Simulation summary

film of monoclinic V2O5 (001) on rhombohedral Cs2O (0001) by r2SCAN+rVV10 with HSE06 band edges -> valence offset (film less substrate) -2.17 eV, conduction offset (film less substrate) -1.60 eV
film of cubic GaSb (110) on cubic Mg3NF3 (100) by r2SCAN+rVV10 with HSE06 band edges -> valence offset (film less substrate) 2.61 eV, conduction offset (film less substrate) -2.25 eV
film of hexagonal WS2 (0001) on hexagonal BeO (0001)A by r2SCAN+rVV10 with HSE06 band edges -> valence offset (film less substrate) 2.01 eV, conduction offset (film less substrate) -6.08 eV
film of rhombohedral ZnTiO3 (0001) on cubic Si (111) by r2SCAN+rVV10 with HSE06 band edges -> valence offset (film less substrate) -3.56 eV, conduction offset (film less substrate) 0.0812 eV
film of tetragonal ZnP2 (001) on hexagonal AlN (10-10) by r2SCAN+rVV10 with HSE06 band edges -> valence offset (film less substrate) 1.72 eV, conduction offset (film less substrate) -1.80 eV
film of orthorhombic YAlO3 (100) on tetragonal CuGaS2 (110) by r2SCAN+rVV10 with HSE06 band edges -> valence offset (film less substrate) -3.01 eV, conduction offset (film less substrate) 2.16 eV
film of rhombohedral Ca2PI (0001) on fergusonite GdNbO4 (22-1) by r2SCAN+rVV10 with HSE06 band edges (remark: 4f levels left out) -> valence offset (film less substrate) 2.63 eV, conduction offset (film less substrate) -0.230 eV
film of trigonal PtS2 (0001) on rhombohedral RbHoO2 (0001) by r2SCAN+rVV10 with HSE06 band edges (remark: 4f levels left out) -> valence offset (film less substrate) -0.194 eV, conduction offset (film less substrate) -4.06 eV